{"formula": "CoC4N2H4Cl2", "sg": "Cmmm", "case": "atomically thin sheet, 3 layers", "xc": "r2SCAN meta-GGA", "largest local magnetic moment (spin contribution) [Bohr magnetons]": 2.611}
{"formula": "InAl7P5As3", "sg": "Cm", "case": "V(Al)^0 (site 7 of 7), 32-atom cell", "xc": "DFT (PBEsol)", "remark": "doubtful: the cell, or its vacuum, may be too small for this result", "largest local magnetic moment (spin contribution) [Bohr magnetons]": 0.182}
{"formula": "TiCl3", "sg": "C2/c", "xc": "rMS-RPBEl", "largest local magnetic moment (spin contribution) [Bohr magnetons]": 0.874}
{"formula": "inverse Heusler Fe2CoSi", "case": "(110) facet, 7.8 Å film", "xc": "DFT-LDA", "largest local magnetic moment (spin contribution) [Bohr magnetons]": 2.550}